First-principles data

According to HSE06, Pd8Al intermetallic [I4/mmm] has a volume of 15 Å³ per atom.